Calculated properties

| compound | case | functional | remark | energy of reaction for ligand uptake [eV] |
|---|---|---|---|---|
| bare amorphous HfO2 | reaction Hf(acnac)* + Hacnac(g) → Hf(acnac)2* + H* (on O) (acnac = 4-iminopent-2-en-2-olate) at a top Hf atom (originally bonded to 5 O), 1.19 nm² cell | RPBE//r²SCAN+rVV10 | not checked against measurements; a state may be metastable; one patch of a glass that a learned potential made | 1.35 |
| fluorine-passivated α-Al2O3(0001) with 15.3 fluorine atoms per nm² | reaction Al(NMe2)* + F* + Ga(NMe2)3(g) → Al(NMe2)2* + GaF(NMe2)2(g) at a top Al atom (originally bonded to 3 O and 3 F), lateral cell area of 1.37 nm² | ωB97M-V//r²SCAN+rVV10 | not checked against measurements; a state may be metastable | 1.86 |
| (01-12) face of α-AlF3 after addition of one AlF3 formula unit | reaction Al* + NMe3(g) → Al(NMe3)* at the added Al atom (originally bonded to 5 F), lateral cell area of 1.92 nm² | HSE06-D3(BJ)//r²SCAN+rVV10 | not checked against measurements; a state may be metastable | -1.21 |